Simulation summary

Calculations on the Cl_{C}–V_{Si} center in 4H-carborundum (on the hexagonal site of C and the quasi-cubic site of Si, net spin 1 μB at charge 0 and 0 μB at charge -1) with HSE06 yield a ΔQ in the one-dimensional configuration coordinate diagram (0/-1) of 0.80 amu^½ Å and a maximum atomic displacement between charge states 0 and -1 of 0.07 Å.

With HSE06, we obtain for the point defect S_{O} in HfZrO4 (hafnium zirconate) (Pc, No. 7) (on the O site with 2 Hf + 1 Zr neighbours at a mean 2.11 Å, net spin 1 μB at charge +1 and 0 μB at charge 0) (remark: one charge is never the lowest (negative U)) a ΔQ in the one-dimensional configuration coordinate diagram (+1/0) of 2.75 amu^½ Å and a maximum atomic displacement between charge states +1 and 0 of 0.26 Å.

Calculations on the point defect Au_{Zr} in monoclinic zirconium(IV) oxide (net spin 1 μB at charge -2 and 0 μB at charge -3, in a metastable form at charge -2) with HSE06 (remark: it has rearranged away from the named sites) yield a ΔQ in the one-dimensional configuration coordinate diagram (-2/-3) of 16.84 amu^½ Å and a maximum atomic displacement between charge states -2 and -3 of 1.13 Å.

With HSE06, we obtain for the N_{O}–V_{O} center in corundum (aluminum(III) oxide) (net spin 1 μB at charge 0 and 0 μB at charge -1) a ΔQ in the one-dimensional configuration coordinate diagram (0/-1) of 2.03 amu^½ Å and a maximum atomic displacement between charge states 0 and -1 of 0.24 Å.

Calculations on the Bi_{Si}–Sb_{Si} center in c-elemental silicon (net spin 1 μB at charge +1 and 0 μB at charge 0) with HISS (remark: it has rearranged away from the named sites; the pair isn't bound at some charges) yield a ΔQ in the one-dimensional configuration coordinate diagram (+1/0) of 10.27 amu^½ Å and a maximum atomic displacement between charge states +1 and 0 of 0.75 Å.

With DD-r2SCAN, we obtain for the B_{Si}–Cu_{i} center in α-quartz silicon(IV) oxide (P3221, No. 154) (net spin 0 μB at charge 0 and 1 μB at charge -1) (remark: one charge is never the lowest (negative U)) a ΔQ in the one-dimensional configuration coordinate diagram (0/-1) of 5.15 amu^½ Å and a maximum atomic displacement between charge states 0 and -1 of 0.53 Å.

Calculations on Os on Zn's site in wurtzite ZnO (P63mc) (net spin 1 μB at charge +3 and 0 μB at charge +2) with HSE06 yield a ΔQ in the one-dimensional configuration coordinate diagram (+3/+2) of 2.35 amu^½ Å and a maximum atomic displacement between charge states +3 and +2 of 0.14 Å.